First-principles data

- 2H-AlN, H–Ca defect pair (H_i–Ca_Al), charge -1, spin 1/2, about Cs symmetry, nucleus: Al with 4 N at 1.82 to 1.91 Å, 3.91 Å from the atom with the most spin, mean of 2 alike: HSE06 hybrid DFT (remark: this charge is never the stable one; the isotropic part lacks core polarization) smallest-magnitude principal value of the ²⁷Al hyperfine tensor 33.6 MHz, aluminum-27 A-tensor principal value ranked second by magnitude 33.8 MHz, principal ²⁷Al hyperfine coupling of largest magnitude 45.4 MHz
- α-Al2O3 (No. 167), interstitial Ni atom (Ni_i), charge -1, spin 1/2, about C1 symmetry, nucleus: Al with 6 O at 1.91 to 2.01 Å and 1 Ni at 2.22 Å, 2.22 Å from the atom with the most spin: HSE06 hybrid DFT (remark: this charge is never the stable one; the isotropic part lacks core polarization) smallest-magnitude principal value of the ²⁷Al hyperfine tensor 154 MHz, aluminum-27 A-tensor principal value ranked second by magnitude 154 MHz, principal ²⁷Al hyperfine coupling of largest magnitude 175 MHz